DFT results

Q: What does r2SCAN meta-GGA give for HfZr3Sn2N2 [P3m1]?
A: The ⟨V_Bader⟩(Hf) is 14.0 Å³, the ⟨V_Bader⟩(Zr) is 14.6 Å³, the ⟨V_Bader⟩(Sn) is 27.1 Å³ and the ⟨V_Bader⟩(N) is 12.5 Å³.

Task: estimate the r²SCAN+rVV10 result for CsHoZnSe3 [Cmcm].
Answer: ⟨V_Bader⟩(Cs) 37.2 Å³, ⟨V_Bader⟩(Ho) 15.7 Å³, ⟨V_Bader⟩(Zn) 14.1 Å³ and ⟨V_Bader⟩(Se) 36.2 Å³

Task: estimate the r²SCAN+rVV10 result for triclinic C28H34N8O4Se2 [P-1].
Answer: ⟨V_Bader⟩(C) 8.3 Å³, ⟨V_Bader⟩(H) 6.2 Å³, ⟨V_Bader⟩(O) 17.4 Å³, ⟨V_Bader⟩(N) 13.5 Å³ and ⟨V_Bader⟩(Se) 26.2 Å³

Task: estimate the r2SCAN meta-GGA result for hexagonal BaMg3Ag [P63/mmc].
Answer: ⟨V_Bader⟩(Ba) 32.6 Å³, ⟨V_Bader⟩(Mg) 21.4 Å³ and ⟨V_Bader⟩(Ag) 44.8 Å³

Task: estimate the r²SCAN+rVV10 result for monoclinic Sr2Mg2Bi3 [C2/m].
Answer: ⟨V_Bader⟩(Sr) 21.6 Å³, ⟨V_Bader⟩(Mg) 8.5 Å³ and ⟨V_Bader⟩(Bi) 56.4 Å³

Q: What does r2SCAN meta-GGA give for Sr6Ag3Zn [P21/m]?
A: The ⟨V_Bader⟩(Sr) is 28.6 Å³, the ⟨V_Bader⟩(Ag) is 51.6 Å³ and the ⟨V_Bader⟩(Zn) is 46.4 Å³.

Task: estimate the r2SCAN meta-GGA result for monoclinic Rb4U5O16Cl2 [P21/c].
Answer: ⟨V_Bader⟩(Rb) 26.2 Å³, ⟨V_Bader⟩(U) 14.8 Å³, ⟨V_Bader⟩(O) 16.1 Å³ and ⟨V_Bader⟩(Cl) 33.9 Å³

Task: estimate the r2SCAN meta-GGA result for CaAcZn2 [Fm-3m].
Answer: ⟨V_Bader⟩(Ca) 15.8 Å³, ⟨V_Bader⟩(Ac) 30.0 Å³ and ⟨V_Bader⟩(Zn) 31.9 Å³

Q: What does r2SCAN meta-GGA give for monoclinic MoNi2Pt2 [C2/m]?
A: The ⟨V_Bader⟩(Mo) is 12.4 Å³, the ⟨V_Bader⟩(Ni) is 10.6 Å³ and the ⟨V_Bader⟩(Pt) is 16.6 Å³.

Q: What does r²SCAN+rVV10 give for monoclinic CsAlP2Se7 [C2]?
A: The ⟨V_Bader⟩(Cs) is 38.8 Å³, the ⟨V_Bader⟩(Al) is 5.6 Å³, the ⟨V_Bader⟩(P) is 15.0 Å³ and the ⟨V_Bader⟩(Se) is 34.3 Å³.

Q: What does r2SCAN meta-GGA give for cubic CsTlF3 [Fm-3m]?
A: The ⟨V_Bader⟩(Cs) is 37.7 Å³, the ⟨V_Bader⟩(Tl) is 20.7 Å³ and the ⟨V_Bader⟩(F) is 17.1 Å³.

Task: estimate the r2SCAN meta-GGA result for monoclinic Ti2PdAu2 [C2/m].
Answer: ⟨V_Bader⟩(Ti) 10.5 Å³, ⟨V_Bader⟩(Pd) 18.2 Å³ and ⟨V_Bader⟩(Au) 21.5 Å³

Task: estimate the r²SCAN+rVV10 result for triclinic C2H9NO6P2 [P-1].
Answer: ⟨V_Bader⟩(C) 9.5 Å³, ⟨V_Bader⟩(H) 3.4 Å³, ⟨V_Bader⟩(P) 3.4 Å³, ⟨V_Bader⟩(O) 17.2 Å³ and ⟨V_Bader⟩(N) 11.4 Å³

Task: estimate the r²SCAN+rVV10 result for monoclinic Ta2PtSe4S2 [C2/m].
Answer: ⟨V_Bader⟩(Pt) 20.5 Å³, ⟨V_Bader⟩(Ta) 12.4 Å³, ⟨V_Bader⟩(Se) 25.2 Å³ and ⟨V_Bader⟩(S) 23.9 Å³

Task: estimate the r2SCAN meta-GGA result for tetragonal RhIr2Cu [P4mm].
Answer: ⟨V_Bader⟩(Rh) 14.1 Å³, ⟨V_Bader⟩(Ir) 14.6 Å³ and ⟨V_Bader⟩(Cu) 10.5 Å³

Q: What does r²SCAN+rVV10 give for monoclinic LaSnTe3 [C2/m]?
A: The ⟨V_Bader⟩(La) is 23.6 Å³, the ⟨V_Bader⟩(Sn) is 28.6 Å³ and the ⟨V_Bader⟩(Te) is 41.8 Å³.

Task: estimate the r2SCAN meta-GGA result for La3Pd8Au [R3m].
Answer: ⟨V_Bader⟩(La) 20.3 Å³, ⟨V_Bader⟩(Pd) 18.5 Å³ and ⟨V_Bader⟩(Au) 23.0 Å³

Q: What does r²SCAN+rVV10 give for orthorhombic BaZnAl [Cmcm]?
A: The ⟨V_Bader⟩(Ba) is 39.4 Å³, the ⟨V_Bader⟩(Zn) is 36.6 Å³ and the ⟨V_Bader⟩(Al) is 16.1 Å³.

Q: What does r2SCAN meta-GGA give for tetragonal scandium trialuminide [I4/mmm]?
A: The ⟨V_Bader⟩(Sc) is 11.6 Å³ and the ⟨V_Bader⟩(Al) is 19.2 Å³.

Q: What does r2SCAN meta-GGA give for cubic Ni6AuZnN2 [Fm-3m]?
A: The ⟨V_Bader⟩(Ni) is 10.1 Å³, the ⟨V_Bader⟩(Au) is 18.1 Å³, the ⟨V_Bader⟩(Zn) is 12.7 Å³ and the ⟨V_Bader⟩(N) is 7.7 Å³.

Task: estimate the r2SCAN meta-GGA result for monoclinic Y4CuBi [P21/m].
Answer: ⟨V_Bader⟩(Y) 22.5 Å³, ⟨V_Bader⟩(Cu) 34.3 Å³ and ⟨V_Bader⟩(Bi) 46.3 Å³

Q: What does r2SCAN meta-GGA give for Y3Ni2Si4 [C2/m]?
A: The ⟨V_Bader⟩(Y) is 15.1 Å³, the ⟨V_Bader⟩(Ni) is 15.4 Å³ and the ⟨V_Bader⟩(Si) is 20.9 Å³.

Task: estimate the r²SCAN+rVV10 result for triclinic C14H18CdO12S2 [P-1].
Answer: ⟨V_Bader⟩(Cd) 14.6 Å³, ⟨V_Bader⟩(H) 3.4 Å³, ⟨V_Bader⟩(C) 9.5 Å³, ⟨V_Bader⟩(O) 16.8 Å³ and ⟨V_Bader⟩(S) 13.3 Å³

Task: estimate the r²SCAN+rVV10 result for rhombohedral Cd5Te4S [R3m].
Answer: ⟨V_Bader⟩(Cd) 23.8 Å³, ⟨V_Bader⟩(Te) 43.4 Å³ and ⟨V_Bader⟩(S) 33.1 Å³